DFT results

Compound	Space group	Case	Theory	Remark	⁵³Cr quadrupolar coupling constant C_Q [MHz]
diamond-cubic germanium	Fd-3m	substitutional Cr atom (CrGe), at the measured lattice, charge 0, spin 1, about Td symmetry, nucleus: Cr with 4 Ge at 2.47 to 2.48 Å, part of the defect and with the most spin	PBEsol on HSE06 geometries	not checked against measurements; may be spin-contaminated	0.00